Computed values

La₃Ga₄Al₂ (C2/m) | DFT-r2SCAN | mean Bader effective charge Q_B of La: 1.44 e | mean Bader effective charge Q_B of Ga: -1.39 e | mean Bader effective charge Q_B of Al: 0.61 e
K₆HBr₅ (C2/m) | r2SCAN+rVV10 | mean Bader effective charge Q_B of K: 0.83 e | mean Bader effective charge Q_B of H: -0.80 e | mean Bader effective charge Q_B of Br: -0.84 e
V₄O₇F₅ (P1) | r2SCAN+U | mean Bader effective charge Q_B of V: 2.39 e | mean Bader effective charge Q_B of O: -0.87 e | mean Bader effective charge Q_B of F: -0.70 e
NaNi₂CoO₆ (C2/m) | r2SCAN+U | mean Bader effective charge Q_B of Na: 0.91 e | mean Bader effective charge Q_B of Ni: 1.53 e | mean Bader effective charge Q_B of Co: 1.51 e | mean Bader effective charge Q_B of O: -0.91 e
Cs₄AcO₄ (C2/m) | r2SCAN+rVV10 | mean Bader effective charge Q_B of Cs: 0.77 e | mean Bader effective charge Q_B of Ac: 2.20 e | mean Bader effective charge Q_B of O: -1.32 e
Ba₂CeUO₆ (C2/m) | r2SCAN+U | mean Bader effective charge Q_B of Ba: 1.57 e | mean Bader effective charge Q_B of Ce: 2.09 e | mean Bader effective charge Q_B of U: 2.77 e | mean Bader effective charge Q_B of O: -1.33 e
Mg₃Pd₄In₄ (Immm) | DFT-r2SCAN | mean Bader effective charge Q_B of Mg: 1.56 e | mean Bader effective charge Q_B of Pd: -1.37 e | mean Bader effective charge Q_B of In: 0.19 e
TlAgI₂ (I4/mcm) | r2SCAN+rVV10 | mean Bader effective charge Q_B of Tl: 0.61 e | mean Bader effective charge Q_B of Ag: 0.34 e | mean Bader effective charge Q_B of I: -0.47 e
Fr2AmF7 (C2/c) | DFT-r2SCAN | mean Bader effective charge Q_B of Fr: 0.96 e | mean Bader effective charge Q_B of Am: 2.90 e | mean Bader effective charge Q_B of F: -0.69 e
C₉H₁₈N₂O₃S (P2₁) | r2SCAN+rVV10 | mean Bader effective charge Q_B of C: 0.25 e | mean Bader effective charge Q_B of H: 0.08 e | mean Bader effective charge Q_B of O: -1.34 e | mean Bader effective charge Q_B of N: -1.40 e | mean Bader effective charge Q_B of S: 3.17 e
PbCd(SeO₄)₂ (R3̄) | DFT-r2SCAN | mean Bader effective charge Q_B of Pb: 1.55 e | mean Bader effective charge Q_B of Cd: 1.46 e | mean Bader effective charge Q_B of Se: 2.93 e | mean Bader effective charge Q_B of O: -1.11 e
TlInCl₃ (P3̄) | r2SCAN+rVV10 | mean Bader effective charge Q_B of Tl: 0.78 e | mean Bader effective charge Q_B of In: 1.21 e | mean Bader effective charge Q_B of Cl: -0.66 e
Ba₃Cr₂NpO₉ (P3̄m1) | r2SCAN+U | mean Bader effective charge Q_B of Ba: 1.58 e | mean Bader effective charge Q_B of Cr: 1.87 e | mean Bader effective charge Q_B of Np: 2.73 e | mean Bader effective charge Q_B of O: -1.25 e
Nb₂(PO₄)₃ (C2/c) | DFT-r2SCAN | mean Bader effective charge Q_B of Nb: 2.87 e | mean Bader effective charge Q_B of P: 3.92 e | mean Bader effective charge Q_B of O: -1.46 e
CrAu₅ (Amm2) | DFT-r2SCAN | mean Bader effective charge Q_B of Cr: 0.93 e | mean Bader effective charge Q_B of Au: -0.19 e
Y₂AgZn₃Ga₄ (P4̄m2) | DFT-r2SCAN | mean Bader effective charge Q_B of Y: 1.67 e | mean Bader effective charge Q_B of Ag: -0.62 e | mean Bader effective charge Q_B of Zn: -0.36 e | mean Bader effective charge Q_B of Ga: -0.41 e
C₅H₉N₂O₈Y (C222₁) | r2SCAN+rVV10 | mean Bader effective charge Q_B of N: -1.34 e | mean Bader effective charge Q_B of H: 0.28 e | mean Bader effective charge Q_B of Y: 2.37 e | mean Bader effective charge Q_B of C: 1.64 e | mean Bader effective charge Q_B of O: -1.30 e
BaMg4Pd2 (P42/mnm) | DFT-r2SCAN | mean Bader effective charge Q_B of Ba: 1.17 e | mean Bader effective charge Q_B of Mg: 1.27 e | mean Bader effective charge Q_B of Pd: -3.13 e
BaAu₅Ga₂ (Immm) | DFT-r2SCAN | mean Bader effective charge Q_B of Ba: 1.39 e | mean Bader effective charge Q_B of Au: -0.51 e | mean Bader effective charge Q_B of Ga: 0.59 e
Y₄SnSbTe₂ (P2/m) | r2SCAN+rVV10 | mean Bader effective charge Q_B of Y: 1.70 e | mean Bader effective charge Q_B of Sn: -2.01 e | mean Bader effective charge Q_B of Sb: -1.84 e | mean Bader effective charge Q_B of Te: -1.47 e
CsNa₂NbO₄ (I4̄2m) | DFT-r2SCAN | mean Bader effective charge Q_B of Cs: 0.83 e | mean Bader effective charge Q_B of Na: 0.88 e | mean Bader effective charge Q_B of Nb: 2.62 e | mean Bader effective charge Q_B of O: -1.30 e
Sc3Al2Ge4 (C2/m) | DFT-r2SCAN | mean Bader effective charge Q_B of Sc: 1.52 e | mean Bader effective charge Q_B of Al: 1.50 e | mean Bader effective charge Q_B of Ge: -1.89 e
Sc₄Ir₇Ga₆ (Im3̄m) | DFT-r2SCAN | mean Bader effective charge Q_B of Sc: 1.68 e | mean Bader effective charge Q_B of Ir: -1.15 e | mean Bader effective charge Q_B of Ga: 0.22 e
SrRhPdSb₂ (P4/nmm) | DFT-r2SCAN | mean Bader effective charge Q_B of Sr: 1.42 e | mean Bader effective charge Q_B of Rh: -0.85 e | mean Bader effective charge Q_B of Pd: -0.57 e | mean Bader effective charge Q_B of Sb: 0.00 e